We ran r2SCAN meta-GGA on the rhombohedral Fe₂PtNi(112̄0) surface (space group R3̄m) (5.2-Å-thick slab) and found that its density of electronic states g(E) within roughly 0.2 eV on either side of the Fermi level is 0.887 states/eV per atom, its spin polarisation in the vicinity of the Fermi level is -58.04 % and its max. atomic spin moment ms is 3.312 Bohr magnetons. We ran HSE06 hybrid DFT on the tetragonal K₂LiScCl₆(100) surface (space group I4/m) (3.4-Å-thick slab) and found that its surface formation energy is 0.31 J/m^2. We ran AM05 on neutral interstitial Te (Teᵢ) in monoclinic Zn₅SSe₂Te₂ (space group Cm) (30-atom host supercell, chemical potentials taken from the elemental phases) (remark: doubtful: it includes the strain energy of another functional's geometry) and found that its formation enthalpy is 2.37 eV. We ran MS-PBEl on Ag substituting for Pd in Pd2Sn4Sb (space group R-3m) (1 in 8) and found that its density of electronic states g(E) within roughly 0.4 eV on either side of the Fermi level is 0.448 states/eV per atom. When a Bi substitutional on Se (Bi_Se) (site 1 of 2) in monoclinic Cu₂HgSnSSe₃ (space group Cm) (on 1 of 12 sublattice sites) is calculated with PET-MAD-S 1.6 (machine-learned potential), the energy of substitution is 1.37 eV. We ran r2SCAN+D3(BJ)+SOC on the hexagonal TiPo(112̄0) surface (space group P6₃/mmc) (9.3-Å-thick slab) and found that its E_vac − EF is 3.72 eV. We ran SOGGA11 on a neutral vacant Ga site (Va_Ga) in tetragonal NbV₂Ga₂ (space group P4/mbm) (simulation box of 30 atoms) and found that its density of electronic states g(E) within roughly 0.4 eV on either side of the Fermi level is 0.793 states/eV per atom. We ran HSE06 hybrid DFT on the (11-20) surface of La2Ni3Ge (space group P-6m2) (6.1 Å film) and found that its calculated energy gap is 0.00 eV. We ran DFT (PBEsol) on a neutral vacant Pb site (Va_Pb) (next to 1 Se and 5 Te) in monoclinic Pb₂CdSeTe₂ (space group C2/m) (simulation box of 36 atoms) and found that its calculated energy separation between the highest filled and lowest empty states is 0.000 eV. We ran SOGGA on trigonal KAgRuF₆ (space group P312) and found that its calculated largest energy gap near the Fermi level is 1.853 eV and its calculated energy separation between the highest filled and lowest empty states is 0.062 eV. We ran DFT (PBEsol) on the CsCl-type LiTl(110) surface (12.1-Å-thick slab) (remark: doubtful) and found that its density of electronic states g(E) within roughly 0.2 eV on either side of the Fermi level is 0.372 states/eV per atom. We ran HSE06 hybrid DFT on K2NaUCl6 (space group Fm-3m) and found that its magnetic moment per atom is 0.30 μ_B/atom. When the monoclinic SnTiO₃(010) surface (space group P2₁/m) (7.5-Å-thick slab) is calculated with HSE06 hybrid DFT, the mean nearest-neighbour distance is 1.855 Å, the slab thickness d between the centres of the outermost atoms is 5.903 Å and the min. internuclear distance is 1.763 Å. We ran PET-OMat-S (machine-learned potential) on tetragonal Ta₆OsRu (space group P4/mmm) and found that its alloy formation enthalpy from the P4/mmm parent compounds Ta₃Ru and Ta₃Os is -1.859 meV atom⁻¹. We ran DFT (PBEsol) on Si substituting for Ge in La4GeAs2 (space group I-42d) (1 in 4) and found that its energy of substitution is 0.38 eV. We ran r2SCAN+rVV10 on monoclinic NaMn₃O₆ (space group C2/m) and found that its magnetic moment per atom is 0.80 μ_B/atom. We ran HSE03 on Pt4NiAg (space group P4/mmm) and found that its magnetic moment per atom is 0.36 μ_B/atom. We ran HSE06 hybrid DFT on the orthorhombic SrO₂(100) surface (space group Cmcm) (10.3-Å-thick slab) and found that its VBM depth below vacuum is 5.04 eV. We ran HSE06+BSE on orthorhombic H₂HgNBr (space group Pmma) and found that its binding energy Eb of the lowest-energy direct exciton is 0.462 eV and its n_BSE(589 nm) is 2.167. When the (100) surface of Sn5SSe4 (space group C2/m) (18.1 Å film) is calculated with MS2 (remark: doubtful: it includes the strain energy of another functional's geometry), the surface formation energy is 0.28 J/m^2. We ran AM05 on the tetragonal Y₃Ge₂(101) surface (space group P4/mbm) (5.5-Å-thick slab) and found that its E_vac − EF is 2.61 eV. When a neutral vacant Ge site (Va_Ge) (site 6 of 8) in monoclinic Ti₂PtPdGe₂ (space group Pm) (simulation box of 48 atoms) is calculated with r2SCAN meta-GGA, the mean outward NN displacement Δr around the defect is -0.003 Å and the largest host-atom relaxation distance is 0.110 Å. When neutral Sn on the In site (Sn_In) (site 6 of 6) in monoclinic Ag₂In₆Sn (space group Cm) (27-atom host supercell, chemical potentials taken from the elemental phases) is calculated with DFT (PBEsol), the formation enthalpy is 0.00 eV. We ran rev-vdW-DF2 on a two-dimensional (2D) nanosheet of tetragonal FeMoO₄Cl (space group P4/nmm) (thickness 1 layer) (remark: not the ground state) and found that its energy of cleavage is 0.37 J/m^2.